Computed values

crystal & symmetry & system & functional & remark & electron band mass [m0] \\
\hline
Cs2Rb4Au6SbAs3 & Pm & - & GGA-PBEsol & - & 0.28 \\
In6AlGa3P2As8 & C2 & - & r2SCAN meta-GGA & - & 0.05 \\
ordered Hf$_{0.5}$Zr$_{0.5}$Se$_3$ & P$\bar{1}$ & - & r2SCAN+rVV10 & - & 0.42 \\
Na5H4F & C2/m & - & optB88-vdW & - & 0.56 \\
barium calcium titanium oxide (BaCaTi$_2$O$_6$) & P4mm & - & r2SCAN+rVV10 & doubtful & 0.62 \\
SnGe$_4$Se$_4$Te & R3m & - & r2SCAN meta-GGA & doubtful: the gap is so narrow that the bands may be inverted & 0.24 \\
Cd$_3$Zn$_3$S$_4$Se$_2$ & Cm & - & GGA-PBEsol & - & 0.11 \\
barium tin oxide (Ba$_2$Sn$_3$O$_8$) & C2/m & - & HSE12 & - & 0.37 \\
LiSn3BiTe5 & R3m & - & rev-vdW-DF2 & - & 0.23 \\
Sb6S4Te5 & Cm & sheet, 2 layers & r2SCAN+rVV10+SOC & - & 0.20 \\
molybdenum telluride (MoTe$_2$) & P$\bar{6}$m2 & 2D form, 1 monolayer & rVV10 & - & 0.58 \\
In$_8$Te$_2$Se$_3$S$_3$ & Cm & 2D form, 1 monolayer & r2SCAN+D3(BJ) & - & 0.22 \\